Simulation summary

Within GLLB-SC, KTlI2 (space group R-3m, no. 166) is found to have an electron effective mass of 0.49 mₑ. C14H12F12I2N2 (space group P-1, no. 2) was studied in HISS, where its theoretical minimum direct energy gap equals 5.734 eV.